First-principles data

compound  space group  functional  per-atom electron population of the occupied Cd(4d) states  Cd 4d-band center vs. VBM (occupied states) [eV]  per-atom electron population of the occupied Se(4p) states  Se 4p-band center vs. VBM (occupied states) [eV]
cubic CdSe  #216  r2SCAN+rVV10  10  -7.84  5.2  -2.00